DFT results

- C₁₂H₁₈Br₄ [Cc], H vacancy, site 4a at 0.39 0.4 0.06: r2SCAN+rVV10 with HSE06 band edges (remark: further charges may be stable) (+1/0) CTL above the VBM 0.88 eV, donor ionization energy (+1/0) 4.48 eV, acceptor ionization energy (0/-1) 3.12 eV, (0/-1) CTL below the CBM 2.23 eV
- BeCd₄Se₅ [I-4], substitutional Li impurity at the Cd site: r2SCAN+rVV10 with HSE06 band edges acceptor ionization energy (0/-1) 0.09 eV, (0/-1) CTL below the CBM 1.88 eV
- monoclinic HfO2 [P21/c], F on O's site next to N on O's site: PBE0 (remark: F_O–N_O(+6) may not be converged) (+6/+5) CTL above the VBM 0.69 eV
- Mg2NbN3 [C2/c], W on Nb's site: HSE06 (remark: further charges may be stable) (+1/0) CTL above the VBM 1.98 eV, donor ionization energy (+1/0) 0.33 eV
- Mo₂InBi₃O₁₂ [C2/c], substitutional Pb impurity at the Bi site, site 4e at 0 0.16 0.25: DD-RSH-CAM (+1/0) CTL above the VBM 1.09 eV, donor ionization energy (+1/0) 3.62 eV, acceptor ionization energy (0/-1) 1.21 eV, (0/-1) CTL below the CBM 3.50 eV
- orthorhombic perovskite strontium zirconium oxide [Pnma], substitutional N impurity at the O site, site 8d at 0.21 0.54 0.71: r2SCAN with HSE06 band edges (remark: further charges may be stable) (+3/+2) CTL above the VBM 1.38 eV, (+3/+2) CTL below the CBM 3.93 eV, (+2/0) CTL above the VBM 1.85 eV, (+2/0) CTL below the CBM 3.46 eV, acceptor ionization energy (0/-1) 2.15 eV, (0/-1) CTL below the CBM 3.16 eV
- CaZnC₂O₆ [R-3], substitutional La impurity at the Ca site: DD-RSH-CAM (+1/-1) CTL above the VBM 7.25 eV, (+1/-1) CTL below the CBM 1.72 eV
- AgAlTeSe [I212121], Se vacancy: HSE06 (+2/0) CTL above the VBM 0.67 eV, (+2/0) CTL below the CBM 1.40 eV, acceptor ionization energy (0/-1) 1.65 eV, (0/-1) CTL below the CBM 0.42 eV
- SrSi₇P₁₀ [P1], Si interstitial: r2SCAN with HSE06 band edges (remark: further charges may be stable) (+2/+1) CTL above the VBM 1.28 eV, (+2/+1) CTL below the CBM 0.08 eV, (+1/0) CTL above the VBM 1.34 eV, donor ionization energy (+1/0) 0.02 eV
- NaAuI₄O₁₂ [P1], substitutional F impurity at the O site, site 1a at 0.85 0.34 0.55: HSE06 (+1/0) CTL above the VBM 2.51 eV, donor ionization energy (+1/0) 1.09 eV, acceptor ionization energy (0/-1) 2.99 eV, (0/-1) CTL below the CBM 0.60 eV
- ZnCN₂ (zinc cyanamide) [I-42d], substitutional Mg impurity at the Zn site: r2SCAN with HSE06 band edges (remark: further charges may be stable) (+1/0) CTL above the VBM 0.22 eV, donor ionization energy (+1/0) 4.68 eV
- ordered Mg₀.₂₅Zn₀.₇₅Se [P-43m], substitutional F impurity at the Se site: r2SCAN with HSE06 band edges (+1/-1) CTL above the VBM 2.20 eV, (+1/-1) CTL below the CBM 0.43 eV
- Bi2Se2S [Pnma], interstitial H: r2SCAN+rVV10 with HSE06 band edges (+1/-1) CTL above the VBM 1.34 eV, (+1/-1) CTL below the CBM 0.19 eV
- Ba3SrZn2W2O12 [R3m], La on Ba's site, site 3a at 0 0 0.5: HSE06 (remark: further charges may be stable) (+1/0) CTL above the VBM 4.00 eV, donor ionization energy (+1/0) 0.48 eV
- BiInO3 [Pna21], interstitial O: HSE06 (0/-2) CTL above the VBM 1.54 eV, (0/-2) CTL below the CBM 2.63 eV
- MgZn3O4 [Pmn21], Tm on Zn's site, site 4b at 0.25 0.33 0.5: HSE06 (remark: 4f levels left out) (+1/0) CTL above the VBM 3.15 eV, donor ionization energy (+1/0) 0.06 eV